At the r2SCAN level, RbScF₄ in No. 63 shows a hole effective mass along the a axis of 3.8 m_0, a hole effective mass along [010] of 25 m_0 and an effective mass of holes in the c direction of 25 m_0.